formula, space group, system, theory, remark, formation energy E_f [eV]
Sr2MgPd4Sb3, P-4m2, "neutral Pd vacancy (site 1 of 3), 30-atom cell, from the pure elements", r²SCAN+SOC, doubtful: it includes the strain energy of another functional's geometry, 1.10
Al3AuSr2Zn4, P-4m2, "neutral Sr vacancy, 40-site supercell, all Δμ = 0 relative to the elemental phases", GGA-PBEsol, -, 3.12